cubic UCrBa₂O₆ in No. 225 by r2SCAN+U => density 7.62 g/cm³, energy above competing phases -62 meV/atom
monoclinic CuRbBr₄ in No. 15 by hybrid DFT (HSE06) => calculated band gap 1.33 eV